Calculated properties

Within r²SCAN, hydrogen at an interstitial site in tetragonal TiMoAl6 (space group P4/mmm, tetragonal) is found to have a single-atom hydrogen binding energy in the host of -0.49 eV, a lattice volume expansion due to a single hydrogen interstitial of 2.1 Å3 and a change in the cell's net magnetic moment due to a single hydrogen interstitial of 0.00 μB.
Hydrogen at an interstitial site in triclinic Ca2V2O7 (space group P-1, triclinic) was studied in r²SCAN, where its single-atom hydrogen binding energy in the host equals 0.24 eV, its lattice volume expansion due to a single hydrogen interstitial equals 0.7 Å3 and its change in the cell's net magnetic moment due to a single hydrogen interstitial equals 1 μB.
Hydrogen at an interstitial site in double perovskite Nd2MgTiO6 was studied in r²SCAN (remark: in a cell of 20 atoms), where its single-atom hydrogen binding energy in the host equals -2.06 eV and its lattice volume expansion due to a single hydrogen interstitial equals 7.8 Å3.
Hydrogen at an interstitial site in orthorhombic LaIr2B2 (space group Fddd, orthorhombic) was studied in r²SCAN, where its single-atom hydrogen binding energy in the host equals -0.61 eV, its lattice volume expansion due to a single hydrogen interstitial equals 2.7 Å3 and its change in the cell's net magnetic moment due to a single hydrogen interstitial equals 0.00 μB.
Within r²SCAN, hydrogen at an interstitial site in tetragonal Ta3B2 (space group P4/mbm, tetragonal) is found to have a single-atom hydrogen binding energy in the host of -0.16 eV, a lattice volume expansion due to a single hydrogen interstitial of 2.3 Å3 and a change in the cell's net magnetic moment due to a single hydrogen interstitial of 0.00 μB.
Interstitial H in TaTe4 (space group P4/mcc) was studied in r2SCAN+rVV10, where its single-atom hydrogen binding energy in the host equals -0.60 eV, its lattice volume expansion due to a single hydrogen interstitial equals 6.5 Å3 and its change in the cell's net magnetic moment due to a single hydrogen interstitial equals 0.00 μB.
Within r²SCAN, hydrogen at an interstitial site in beta-Nb2C is found to have a single-atom hydrogen binding energy in the host of 0.63 eV, a lattice volume expansion due to a single hydrogen interstitial of 0.3 Å3 and a change in the cell's net magnetic moment due to a single hydrogen interstitial of 0.00 μB.
Within r²SCAN, interstitial H in Mg3Pd (space group P63cm) (remark: in a cell of 24 atoms) is found to have a single-atom hydrogen binding energy in the host of 0.09 eV and a lattice volume expansion due to a single hydrogen interstitial of 2.2 Å3.
Hydrogen at an interstitial site in tetragonal ThCu4Al8 (space group I4/mmm, tetragonal) was studied in r²SCAN, where its single-atom hydrogen binding energy in the host equals -0.60 eV, its lattice volume expansion due to a single hydrogen interstitial equals 1.8 Å3 and its change in the cell's net magnetic moment due to a single hydrogen interstitial equals 0.00 μB.
Interstitial H in DyPdPb (space group P-62m) was studied in r²SCAN (remark: 4f moments left out), where its single-atom hydrogen binding energy in the host equals 0.57 eV, its lattice volume expansion due to a single hydrogen interstitial equals 1.9 Å3 and its change in the cell's net magnetic moment due to a single hydrogen interstitial equals 0.00 μB.
Interstitial H in LaMg4Ge2 (space group P42/mnm) was studied in r²SCAN (remark: in a cell of 28 atoms), where its single-atom hydrogen binding energy in the host equals 0.34 eV and its lattice volume expansion due to a single hydrogen interstitial equals 2.3 Å3.
Hydrogen at an interstitial site in orthorhombic FeAl6 (space group Cmcm, orthorhombic) was studied in r²SCAN (remark: in a cell of 14 atoms), where its single-atom hydrogen binding energy in the host equals -0.59 eV and its lattice volume expansion due to a single hydrogen interstitial equals 2.5 Å3.
Interstitial H in Fe7InN2 (space group Fm-3m) was studied in r²SCAN, where its single-atom hydrogen binding energy in the host equals -0.51 eV and its lattice volume expansion due to a single hydrogen interstitial equals 0.6 Å3.
Hydrogen at an interstitial site in rhombohedral Ba2CuSi (space group R3m, rhombohedral) was studied in r²SCAN, where its single-atom hydrogen binding energy in the host equals 0.67 eV, its lattice volume expansion due to a single hydrogen interstitial equals -46.1 Å3 and its change in the cell's net magnetic moment due to a single hydrogen interstitial equals 6.07 μB.
Within BEEF-vdW, hydrogen at an interstitial site in hexagonal YPdPb (space group P-62m, hexagonal) is found to have a single-atom hydrogen binding energy in the host of 0.24 eV, a lattice volume expansion due to a single hydrogen interstitial of 2.6 Å3 and a change in the cell's net magnetic moment due to a single hydrogen interstitial of 0.00 μB.
Within r²SCAN, interstitial H in CoNi7Si8 (space group P-1) is found to have a single-atom hydrogen binding energy in the host of -0.79 eV, a lattice volume expansion due to a single hydrogen interstitial of 2.7 Å3 and a change in the cell's net magnetic moment due to a single hydrogen interstitial of 0.00 μB.
Hydrogen at an interstitial site in cubic Sc3ZrN3 (space group I-43m, cubic) was studied in r²SCAN, where its single-atom hydrogen binding energy in the host equals 0.90 eV, its lattice volume expansion due to a single hydrogen interstitial equals 0.9 Å3 and its change in the cell's net magnetic moment due to a single hydrogen interstitial equals 0.00 μB.
Interstitial H in Sc2MgO (space group R-3m) was studied in r²SCAN, where its single-atom hydrogen binding energy in the host equals 0.96 eV, its lattice volume expansion due to a single hydrogen interstitial equals 0.5 Å3 and its change in the cell's net magnetic moment due to a single hydrogen interstitial equals 0.00 μB.
Interstitial H in Nb5Si3 (space group P63/mcm) was studied in r²SCAN, where its single-atom hydrogen binding energy in the host equals 0.93 eV, its lattice volume expansion due to a single hydrogen interstitial equals -1.0 Å3 and its change in the cell's net magnetic moment due to a single hydrogen interstitial equals 0.00 μB.
Hydrogen at an interstitial site in alpha-Ca was studied in revTPSS (remark: in a cell of 8 atoms), where its single-atom hydrogen binding energy in the host equals 0.83 eV and its lattice volume expansion due to a single hydrogen interstitial equals 0.4 Å3.
Interstitial H in MgPt5 (space group Cmmm) was studied in r²SCAN, where its single-atom hydrogen binding energy in the host equals -0.43 eV, its lattice volume expansion due to a single hydrogen interstitial equals 4.6 Å3 and its change in the cell's net magnetic moment due to a single hydrogen interstitial equals 0.00 μB.
Hydrogen at an interstitial site in hexagonal KPt6AgB2 (space group P6/mmm, hexagonal) was studied in r²SCAN, where its single-atom hydrogen binding energy in the host equals -0.16 eV, its lattice volume expansion due to a single hydrogen interstitial equals 2.6 Å3 and its change in the cell's net magnetic moment due to a single hydrogen interstitial equals 0.00 μB.
Interstitial H in MgPd7Si2 (space group I4/mmm) was studied in r²SCAN, where its single-atom hydrogen binding energy in the host equals -0.07 eV, its lattice volume expansion due to a single hydrogen interstitial equals 2.4 Å3 and its change in the cell's net magnetic moment due to a single hydrogen interstitial equals 0.00 μB.
Within r²SCAN, interstitial H in NiCu15 (space group P-6m2) is found to have a single-atom hydrogen binding energy in the host of -0.13 eV, a lattice volume expansion due to a single hydrogen interstitial of 2.8 Å3 and a change in the cell's net magnetic moment due to a single hydrogen interstitial of 0.00 μB.